Pd1 Zn5 (space group P$\bar{6}$2m, #189); mBEEF; density of electronic states g(E) within roughly 0.4 eV on either side of the Fermi level 0.241 states/eV per atom
Ir1 Sc2 (space group Fd$\bar{3}$m, #227), substitutional Ru impurity at the Ir site, 1 in 8; DFT (PBEsol); density of electronic states g(E) within roughly 0.4 eV on either side of the Fermi level 0.805 states/eV per atom
Mo1 V1 (space group Fd$\bar{3}$m, #227); WC; density of electronic states g(E) within roughly 0.4 eV on either side of the Fermi level 0.878 states/eV per atom
Au3 In3 Pd1 Sn3 (space group P3m1, #156), neutral Au-site vacancy (next to 1 Au, 1 In and 6 Sn), 30-atom cell; HISS; density of electronic states g(E) within roughly 0.4 eV on either side of the Fermi level 0.292 states/eV per atom
Cl6 Nb1 Rb2 (space group Fm$\bar{3}$m, #225), substitutional I impurity at the Cl site, 1 in 24; r2SCAN meta-GGA; density of electronic states g(E) within roughly 0.4 eV on either side of the Fermi level 0.806 states/eV per atom
Ag1 La2 Mg4 Pt1 (space group Amm2, #38), neutral Mg-site vacancy (next to 2 Ag, 5 La, 4 Mg and 1 Pt), 32-atom cell; DFT (PBEsol); density of electronic states g(E) within roughly 0.4 eV on either side of the Fermi level 0.645 states/eV per atom
B15 Ga3 O2 P16 (space group Cm, #8), close pair; BEEF-vdW; density of electronic states g(E) within roughly 0.4 eV on either side of the Fermi level 0.044 states/eV per atom
Ag1 Pt6 W1 (space group P4/mmm, #123); HSE06 hybrid DFT; density of electronic states g(E) within roughly 0.4 eV on either side of the Fermi level 0.483 states/eV per atom
Mg14 Sn1 Y1 (space group P$\bar{6}$m2, #187); rMS-RPBEl; density of electronic states g(E) within roughly 0.4 eV on either side of the Fermi level 0.502 states/eV per atom
As1 Hf1 P1 Ti1 (space group P$\bar{3}$m1, #164), substitutional Ge impurity at the As site, 1 in 8; DFT (PBEsol); density of electronic states g(E) within roughly 0.4 eV on either side of the Fermi level 0.347 states/eV per atom
Ag3 Pd1 (space group Pmmn, #59), neutral Ag on the Pd site, 32-atom cell; HSE06 hybrid DFT; density of electronic states g(E) within roughly 0.4 eV on either side of the Fermi level 0.222 states/eV per atom
Fe1 Sc3 Si3 (space group C2/m, #12), substitutional Ta impurity at the Sc site (10-fold site), 1 in 18; r2SCAN meta-GGA; density of electronic states g(E) within roughly 0.4 eV on either side of the Fermi level 0.571 states/eV per atom
MoReS2Te2 (space group Cm); HSE12s; density of electronic states g(E) within roughly 0.4 eV on either side of the Fermi level 0.164 states/eV per atom
Ga4 N1 P2 Sb1 (space group Pmm2, #25), neutral Ga-site vacancy (next to 2 N), 32-atom cell; r²SCAN+SOC; density of electronic states g(E) within roughly 0.4 eV on either side of the Fermi level 0.115 states/eV per atom
Fe3 Ir1 Sc2 (space group R$\bar{3}$m, #166), substitutional Ni impurity at the Fe site, 1 in 12; EV93; density of electronic states g(E) within roughly 0.4 eV on either side of the Fermi level 0.786 states/eV per atom; spin polarisation in the vicinity of the Fermi level -13.23 %; total spin moment m$_{s}$ of the cell 20.93 Bohr magnetons; largest local spin magnetic moment μ$_{spin}$ 2.198 Bohr magnetons
Pt4 S1 Se2 Te5 (space group P3m1, #156), neutral Pt-site vacancy (site 2 of 4), 36-atom cell; r2SCAN meta-GGA (remark: doubtful: the average over energy may be far from the value at the Fermi level itself, and can even change the other way); density of electronic states g(E) within roughly 0.4 eV on either side of the Fermi level 0.318 states/eV per atom
C8 Hf5 Ti3 (space group P1, #1); HSE06 hybrid DFT; density of electronic states g(E) within roughly 0.4 eV on either side of the Fermi level 0.105 states/eV per atom
Sn4 Ta1 Ti1 (space group I4/mcm, #140), substitutional Nb impurity at the Ti site, 1 in 4; HSE06 hybrid DFT; density of electronic states g(E) within roughly 0.4 eV on either side of the Fermi level 0.429 states/eV per atom
VS (space group P-6m2); DFT (PBEsol); density of electronic states g(E) within roughly 0.4 eV on either side of the Fermi level 0.680 states/eV per atom
Au1 Sb1 Te2 (space group Cmmm, #65); r²SCAN+SOC; density of electronic states g(E) within roughly 0.4 eV on either side of the Fermi level 0.459 states/eV per atom
Bi1 Pd5 Se1 (space group P4/mmm, #123), neutral Bi-site vacancy, 28-atom cell; DFT-LDA (remark: doubtful: the average over energy may be far from the value at the Fermi level itself, and can even change the other way); density of electronic states g(E) within roughly 0.4 eV on either side of the Fermi level 0.592 states/eV per atom
Cu1 Pd1 Te4 (space group P2/m, #10), substitutional Se impurity at the Te site (next to 1 Cu and 2 Pd), 1 in 32; vdW-DF3-opt2; density of electronic states g(E) within roughly 0.4 eV on either side of the Fermi level 0.528 states/eV per atom
AuCu7Sn8 (space group P-3m1); r2SCAN meta-GGA; density of electronic states g(E) within roughly 0.4 eV on either side of the Fermi level 0.313 states/eV per atom
Bi1 La2 Sb1 Sc2 (space group I4mm, #107); vdW-DF-cx; density of electronic states g(E) within roughly 0.4 eV on either side of the Fermi level 1.382 states/eV per atom